Calculated properties

We ran DFT (LDA) on an ultrathin sheet of ordered Sn0.25Ge0.75I2 (space group R-3m) (layer count 2) and found that its ionization energy is 5.7 eV.

We ran HSEsol on 2H-zinc selenide (10-10) (13.8 Å thick film) and found that its ionization energy is 6.3 eV. Experiment gives ZnSe (phase not stated) an ionisation energy of 6.82 eV (photothreshold).

We ran PBE+D3(BJ) on theta-aluminum oxide (100) (space group C2/m) (5.7 Å thick film) and found that its ionization energy is 6.9 eV.

When Mg2ZnO3 (001) (space group I4/mmm) (19.0 Å thick film) is calculated with DFT (PBE), the ionization energy is 4.4 eV.

We ran PBEsol+D3(BJ) on a (10-10) slab of AlN (aluminum nitride) (8.1 Å thick film) and found that its ionization energy is 5.7 eV. Experiment gives AlN (P63mc) an ionisation energy of 9.5 eV (air-exposed epitaxial film, unchanged after sputter and anneal, synchrotron ARUPS).

We ran DFT (PBE) on ordered AlP0.5As0.5 (11-20) (space group R3m) (3.9 Å thick film) and found that its ionization energy is 5.9 eV.

When a (11-20) slab of ZnSiN2 (zinc silicon nitride) (space group P3m1) (9.2 Å thick film) is calculated with DFT (PBE), the ionization energy is 5.1 eV.

When Al2CS (11-20) (space group R3m) (6.9 Å thick film) is calculated with PBE0@PBE, the ionization energy is 5.8 eV.

We ran DFT (PBEsol) on ordered Mg0.8Zn0.2O (110) (space group I4/m) (9.4 Å thick film) and found that its ionization energy is 4.8 eV.

We ran DFT (r2SCAN) on an ultrathin sheet of CdI2-type hafnium disulfide (layer count 2) and found that its ionization energy is 6.6 eV.

We ran revTPSS on the (010) surface of GeSi2N4 (space group P21/m) (7.4 Å film) and found that its ionization energy is 5.8 eV.

When an ultrathin sheet of HfZr2Se6 (space group P-31m) (layer count 2) is calculated with PBE+D3(BJ), the ionization energy is 5.5 eV.

We ran DFT (PBE) on the (0001) surface of Li2AgP (space group P63/mmc) (7.7 Å film) and found that its ionization energy is 2.1 eV.

We ran PBE0@PBE on the (010) surface of Pb2SnS2Se (space group Cm) (4.3 Å film) and found that its ionization energy is 5.5 eV.

When ordered Sn0.5Ge0.5S0.5Te0.5 (010) (space group Cm) (4.2 Å thick film) is calculated with HSE06@PBE, the ionization energy is 5.3 eV.

When an ultrathin sheet of BN (boron nitride) (space group P-6m2) (layer count 2) is calculated with hybrid DFT (HSE06) (remark: doubtful), the ionization energy is 6.6 eV.

We ran BLYP on wurtzite copper(I) chloride (10-10) (6.6 Å thick film) and found that its ionization energy is 5.0 eV.

We ran HSE06@PBE on chalcopyrite MgSnAs2 (110) (10.8 Å thick film) and found that its ionization energy is 5.5 eV.

When an ultrathin sheet of GaS (gallium(II) sulfide) is calculated with DFT (PBE), the ionization energy is 6.3 eV.

We ran DFT (PBE) on the (100) surface of In2GaN3 (space group Cmc21) (5.2 Å film) and found that its ionization energy is 4.9 eV.

When the (100) surface of InGa2Al2P5 (space group Imm2) (3.9 Å film) is calculated with DFT (LDA), the ionization energy is 5.6 eV.

We ran HSEsol on ordered Mg0.75Zn0.25O (11-20) (space group R-3m) (7.5 Å thick film) and found that its ionization energy is 5.7 eV.

We ran AM05 on a Cu-on-Zn substitution in a sheet of ordered Mg0.5Zn0.5Cl2 (doped with 25% copper) and found that its ionization energy is 7.2 eV.

We ran TPSS on CsCNS (100) (space group Pnma) (8.2 Å thick film) and found that its ionization energy is 5.5 eV.

When an ultrathin sheet of 3R-molybdenum diselenide (space group R3m) (layer count 5) is calculated with PBE+D3(BJ) (remark: doubtful), the ionization energy is 5.0 eV.

We ran rev-vdW-DF2 on an ultrathin sheet of CrSiTe3 (chromium silicon telluride) (space group R-3) (layer count 2) and found that its ionization energy is 5.2 eV.

When an ultrathin sheet of Mo3Te2Se4 is calculated with HSEsol, the ionization energy is 5.5 eV.

When an ultrathin sheet of PdPt2SeS5 is calculated with DFT (PBEsol) (remark: doubtful), the ionization energy is 6.3 eV.

When a (110) surface slab of ordered Ga0.5Al0.5N (parent-cubic {100} orientation, with a thickness of about 8 Å) is calculated with WC, the ionization energy is 4.4 eV.

When rutile hafnia (001) (space group P4_2/mnm) (11.2 Å thick film) is calculated with DFT (PBEsol), the ionization energy is 5.5 eV.

We ran DFT (r2SCAN) on In2GaTe2Se (11-20) (space group P3m1) (8.4 Å thick film) and found that its ionization energy is 4.7 eV.

When LiNbO3-type magnesium metasilicate (11-20) (9.8 Å thick film) is calculated with DFT (LDA), the ionization energy is 6.9 eV.